Computed values

PBEsol + harmonic transition-state theory on rescaled r²SCAN geometries and vibrations run on trinickel silicide (Pm-3m), I_i diffusion, at rest I takes a site of Si and pushes that atom out (remark: not checked against measurements; the lowest interstitial has a host atom off its site, which may take a high barrier to reach; the whole cell distorts with the interstitial, so it may depend much on the cell's size; the small cell strains the interstitial, raising its energy; the small cell strains the saddle, raising its energy; one saddle of the network is mostly a move of host atoms, with an assumed prefactor; a lower path may have been missed; most of the impurity would be trapped at vacancies, so a measured diffusivity would be lower; reaching this path from the most stable site may cost more) finished: log10 of the diffusivity in m²/s (100 °C) = -35.0, log10 of the diffusivity in m²/s (400 °C) = -23.0, log10 of the diffusivity in m²/s (800 °C) = -17.5, activation energy of diffusion (Arrhenius slope at 400 °C) = 1.98 eV, log10 of the diffusion prefactor D0 in m²/s (400 °C) = -8.2
DFT (r2SCAN) run on amorphous In-Ga-Zn oxide (In:Ga:Zn = 2:1:3), 36 Zn atoms, defect-free, quenched sample 6 (remark: not checked against measurements; a learned potential made the glass) finished: mean initial-state Zn 1s binding-energy shift (of the 26 bonded to 4 O, relative to the mean of all) = 0.07 eV, mean initial-state Zn 1s binding-energy shift (of the 10 bonded to 5 O, relative to the mean of all) = -0.19 eV